First-principles data

1. AuSn5P4 in I4/mmm, no. 139: PBEsol elastic stiffness constant C33 176.0 GPa, elastic stiffness constant C44 19.69 GPa, Hill-averaged Poisson ratio 0.313, aggregate compressional wave velocity V_P 4.270 km/s, transverse acoustic velocity v_T in polycrystalline form 2.227 km/s, θ_D from elastic constants 267.6 K
2. MgZn2N2(10-11) slab in P-3m1, no. 164, 5.1 Å thick: PBEsol+D3 conduction band minimum below the vacuum level 3.26 eV
3. InGaSSe in Pmn21: PET-MAD-S 1.6+D3(BJ) (machine-learned potential) ΔH_f -0.67 eV atom⁻¹
4. Ta2NbWC4 in P4mm, no. 99: r²SCAN+SOC near-Fermi-level density of states (DOS, window half-width ≈ 0.2 eV) 0.346 states/eV per atom
5. IrNi5 in C2/m: HSE06 net spin moment 0.93 Bohr magnetons per atom
6. Hf3PtCu2Zn3(10-10) slab in P-62m, no. 189, 17.7 Å thick: r2SCAN near-Fermi-level density of states (DOS, window half-width ≈ 0.2 eV) 0.759 states/eV per atom
7. GdMn2Si2(100) slab in I4/mmm, no. 139, 5.8 Å thick: r2SCAN (remark: doubtful) work function Φ 4.20 eV
8. La3CoAl3Si2, (10-10)-oriented film, ca. 12 Å thick, in the ordered crystal's own setting, outermost La sites occupied by Lu: PBEsol average distance from each atom to its closest neighbor 2.661 Å, thickness between the outermost atoms 10.36 Å, substituent–host NN distance in the slab 2.691 Å
9. CdMn2Br6 in P-31m, no. 162: LDA largest local magnetic moment (spin contribution) 4.270 μ_B
10. InGaAl2P4(100) slab in I-42m, no. 121, 8.4 Å thick: PBEsol surface energy 1.17 J/m²
11. LaY4Se5 in R-3m, neutral H interstitial, 30-atom cell, from the pure elements: LDA (remark: doubtful: it includes the strain energy of another functional's geometry) formation energy E_f -0.33 eV
12. Cr2CoB2(101) slab in P4/mbm, no. 127, 5.2 Å thick: r2SCAN average distance from each atom to its closest neighbor 1.972 Å, film thickness (nucleus to nucleus) 4.761 Å, minimum nearest-neighbour distance 1.724 Å